DFT results

When the AbbA CbbC-stacked GaSe-type In2SSe bilayer, upper layer Se-In-In-S and lower layer S-In-In-Se from the bottom (sites lettered from the bottom, anions in capitals) is calculated with rev-vdW-DF2 (remark: not checked against measurements), the valence band maximum relative to the vacuum above is -6.144 eV and the conduction band minimum relative to the vacuum above is -5.106 eV. When tin on the Al sublattice at the Σ3 (111)[1-10] symmetric tilt grain boundary in RuAl with the CsCl structure (1.62 solute atoms per nm²) is calculated with PBEsol + Landauer transport (remark: the same calculation in r2SCAN missed its lab check on pure metals' clean boundaries; may not be converged), the specific resistance added to the clean boundary's is -0.19 fΩ m², the specific resistance is 1.31 fΩ m², the mean electron reflection probability is 64.4 % and the Landauer conductance per area is 0.4922 ×10¹⁵ S/m². We ran HSE06 hybrid DFT on the Mg_Hf–v_O pair in ordered Hf0.5Zr0.5O2 (Pc) (on the O site with 2 Hf + 1 Zr neighbours at a mean 2.11 Å, net spin 0 μB at charge +2 and 1 μB at charge +1) (remark: one charge is never the lowest (negative U); from an extrapolated curve; such values missed their lab check) and found that its relaxation energy (charge +2, from the geometry of charge +1) is 2.79 eV and its relaxation energy (charge +1, from the geometry of charge +2) is 4.37 eV. When an Ag_Si center in zinc-blende Si0.5Ge0.5 (F-43m) (an ordered alloy, net spin 2 μB at charge -1 and 1 μB at charge -2) is calculated with DD-r2SCAN (remark: the spin is unsure; such values missed their lab check), the relaxation energy (charge -1, from the geometry of charge -2) is 0.09 eV, the Huang Rhys factor (charge -1, from the geometry of charge -2) is 7.1, the effective phonon energy (charge -1, along the -1/-2 configuration coordinate) is 13 meV, the relaxation energy (charge -2, from the geometry of charge -1) is 0.10 eV, the Huang Rhys factor (charge -2, from the geometry of charge -1) is 8.0 and the effective phonon energy (charge -2, along the -1/-2 configuration coordinate) is 13 meV. We ran HSE06 hybrid DFT on the B_Si–C_Si pair in 4H-SiC (in its lowest form at each charge) (remark: not checked against measurements) and found that its change in formation energy at a hydrostatic volume change of -1.5% (charge +1, Fermi level at the valence band top) is -288 meV, its change in formation energy at a hydrostatic volume change of +1.5% (charge +1, Fermi level at the valence band top) is 274 meV, its change in formation energy at -2% biaxial strain in the (001) plane (charge +1, Fermi level at the valence band top) is -650 meV, its change in formation energy at +2% biaxial strain in the (001) plane (charge +1, Fermi level at the valence band top) is 567 meV, its change in formation energy at -1% strain under uniaxial stress along [100] in the most favourable orientation (charge +1, Fermi level at the valence band top) is -122 meV and its change in formation energy at +1% strain under uniaxial stress along [100] in the most favourable orientation (charge +1, Fermi level at the valence band top) is 65 meV. We ran RPBE on r2SCAN+rVV10 geometries on a parallel-plate capacitor of wurtzite-type Al0.67Sc0.33N(0001) with both Mo(110) plates grounded (8 cation planes thick, ordered alloy with zigzag chains of the rarer cation, bcc Mo strained to fit the film, abrupt single-domain model, with Hf in place of all the outermost cations at its top interface, at the bottom electrode) (remark: the same calculation in r2SCAN+rVV10 missed its lab check; includes any change in the interface's bonding) and found that its change in the electron barrier on polarization switching (pointing away from the electrode minus toward it) is -0.52 eV. We ran ωB97M-V//r2SCAN+rVV10 on CHF3 on hydroxylated wurtzite-phase ZnO(0001) carrying 5.6 μ-OH groups per nm² (coverage 0.92 per nm², intact) (remark: not checked against measurements; the slab has an unscreened polarization field; a bond of the surface opens) and found that its adsorption energy (negative if bound) is -0.40 eV. When a recoiling Te atom in Sb2Te3 (tetradymite structure, bonded to 6 Sb, 140-atom cell at 0 K, at r2SCAN+rVV10's lattice, kicked along [0.61 -1 0.39 -0.08], 37° from pointing at a bonded neighbour, on a line that passes 1.6 Å from the Te atom 4.0 Å ahead, one trajectory after a recoil of 20.6 eV) is calculated with r2SCAN meta-GGA (remark: not checked against measurements), the energy stored in the relaxed damage is 1.87 eV. We ran RPBE on r2SCAN geometries on sodium interstitial in amorphous W50Si20N30 (relaxed from the largest voids, mean over sites) (remark: not checked against measurements; a learned potential made the glass; the glass settled further at some sites) and found that its solution energy (against bulk Na) is 0.74 eV. When an O atom (neighbours Zn at 1.90 Å (which has 4 O), Zn at 1.93 Å (4 O), Zn at 2.06 Å (4 O), Ga at 2.06 Å (5 O); 3.17 Å from the defect) at interstitial H (charge -1; as H on metal; nearest metals Zn at 1.7 Å, Zn at 1.9 Å, Zn at 2.0 Å, Zn at 3.1 Å and Zn at 3.4 Å) in non-crystalline In–Ga–Zn oxide with [In]:[Ga]:[Zn] = 1:3:6 is calculated with r2SCAN meta-GGA (remark: such values missed their lab check; a learned potential made the glass; usually not the lowest form at this charge; includes a lasting rearrangement of the glass), the quadrupole coupling C_Q of ¹⁷O is 3.13 MHz and the field-gradient asymmetry η is 0.67. We ran rev-vdW-DF2 on breakdown of RhCl(CO)2* into RhCl(CO)* and CO* on an Rh(211) surface carrying a preadsorbed H layer of 11.2 atoms per nm² (1.07 nm² cell) (remark: the barrier may be too high, as the path starts above the reactants' lowest state) and found that its Rh-C distance in the transition state (breaking bond) is 2.43 Å, its magnitude of the transition state's imaginary frequency (rigid slab) is 110 cm-1, its net Bader charge on the adsorbate in the transition state is -0.47 e and its zero-point correction to the forward barrier is -0.01 eV. When an As DB (backed by 2 Ga) near the Al2O3/GaAs(001) interface (As-terminated GaAs) (0.7 Å into the GaAs from interface 1, the upper As-terminated (001) face of GaAs against Al2O3, total charge 0, reaction: As-H → H in one of that atom's back bonds) is calculated with RPBE (remark: one path at one site in one model; the bonds that change differ from those named; not checked against measurements), the forward barrier is 1.70 eV. We ran HSE06 on r2SCAN geometries on a Ga atom (bonded to 4 O; 2.96 Å from the defect) at interstitial H (charge -1; as H on metal; nearest metals Zn at 1.6 Å, Ga at 2.6 Å, Zn at 2.7 Å, Zn at 3.0 Å and Ga at 3.0 Å) in amorphous oxide of Ga and Zn in the atomic ratio 1:5 (remark: such values missed their lab check; a learned potential made the glass; usually not the lowest form at this charge; includes a lasting rearrangement of the glass; the sign means little, as η is near 1) and found that its quadrupole coupling C_Q of ⁷¹Ga is 11.9 MHz. We ran r2SCAN meta-GGA on Mg diffusion along the symmetric tilt grain boundary of hcp Ru with boundary plane (10-12) and tilt axis [1-210] (remark: this method missed its lab check) and found that its segregation energy from its most stable site in bulk Ru (negative if bound) is -0.59 eV. When an O atom (bonded to 1 Ga and 2 Zn; 2.98 Å from the defect) (the higher in coupling of 2 such) at an O vacancy with one H 4.0 Å away (charge -1; as H on metal; the missing O was bonded to 1 Ga and 2 Zn; the metals nearest to the vacant site are Zn at 1.4 Å, Zn at 1.7 Å, Ga at 2.1 Å, Ga at 3.1 Å and Zn at 3.2 Å) in amorphous oxide of Ga and Zn in the atomic ratio 1:2 is calculated with HSE06 on r2SCAN geometries (remark: such values missed their lab check; a learned potential made the glass; metals trap two of the electrons, and in HSE06 such forms are almost never as stable as charge +1), the quadrupole coupling C_Q of ¹⁷O is 4.32 MHz. When a Ru_Ni center in Ni2Al3 (P-3m1) is calculated with optB86b-vdW on r2SCAN geometries (remark: not checked against measurements), the solution energy (against bulk Ru and bulk Ni) is 0.57 eV.